DFT results

DFT-HSE06 gives a Gd-on-B substitution (Gd(B)) in boron nitride [F-43m] a distance from the Gd atom to its nearest neighbour, N (charge +1) of 1.96 Å, a displacement of the Gd atom from the lattice site (charge +1) of 0.21 Å, a distance from the Gd atom to its nearest neighbour, N (charge 0) of 1.97 Å and a displacement of the Gd atom from the lattice site (charge 0) of 0.03 Å.